Simulation summary

Crystal, Space group, Case, Theory, Remark, Surface energy γ [J/m2]
ZnIn2Se4, I-4, (103) surface, r2SCAN+rVV10, -, 0.66
(211)-oriented tetragonal HfZn2Al surface, P4/mmm, -, PBEsol, -, 2.05
monoclinic BaBiO2(NO3), Cm, (131) slab, r2SCAN, -, 0.42
(001)-oriented tetragonal CrIr2Zn surface, P4/mmm, -, r2SCAN, -, 2.04
(101)-oriented orthorhombic HfTiSb surface, Pnma, -, r2SCAN, -, 1.52
Ag8Hg3Sn4NbSe16, P1, (-122) surface, r2SCAN+rVV10, -, 0.32
(201)-oriented tetragonal SrPt2InGe surface, P4/nmm, -, r2SCAN, -, 0.89
Ta2NbTe6, Cm, (20-1) surface, r2SCAN+D4, -, 0.18
(101)-oriented orthorhombic Ba3PbTe4 surface, Pmmm, -, r2SCAN+rVV10, -, 0.46
(111)-oriented orthorhombic Ti3MnB4 surface, Pmmm, -, r2SCAN, -, 2.94
(311)-oriented cubic Laves phase YIr2 surface, -, -, PBEsol, -, 2.24
Bi3Nb12ReO36, P1, (011) surface, r2SCAN, may be polar, 0.89
(331)-oriented cubic LiMgCuAl surface, F-43m, -, PBEsol, -, 1.10
(010)-oriented triclinic Li2MnW2O8 surface, P-1, -, r2SCAN+U, -, 0.84
(210)-oriented cubic In4GeS4 surface, Pa-3, -, r2SCAN, -, 0.62
(112)-oriented orthorhombic TiTa3B4 surface, Pmm2, -, r2SCAN, -, 3.54
Mn3FeGe2, Amm2, "(211) surface, no spin", r2SCAN+rVV10, -, 1.93
(11-2)-oriented monoclinic Hf4CuSi4 surface, C2/m, -, r2SCAN, -, 1.82
BaSi7P10, P1, (01-1) surface, r2SCAN, -, 0.79
(210)-oriented tetragonal Nb5Te4 surface, I4/m, -, PBEsol, perhaps lowered by a distortion, 0.59
(110)-oriented cubic Ti6PtBi surface, Pm-3, -, r2SCAN, -, 1.85
(213)-oriented tetragonal Pd3Zn surface, I4/mmm, -, r2SCAN, -, 1.54
(110)-oriented L21 ScNi2Al surface, -, no spin, r2SCAN, -, 1.62
(101)-oriented orthorhombic YRhO3 surface, Pnma, -, PBEsol, may be polar, 1.85